With DFT-r2SCAN, we obtain for low-density amorphous InGaZnO4 (5.53 g/cm³) with one O atom replaced by F (O site with bonds to Zn (1.84, 1.87 Å) and In (2.11 Å) before defect formation, εF at the CBM, μ = ½E(F2) and ½E(O2)) (remark: a learned potential made the glass; not checked against measurements; one site in one model; may include the glass's own relaxation; includes a lasting rearrangement of the glass) an E_form, charge state +1 of -1.32 eV.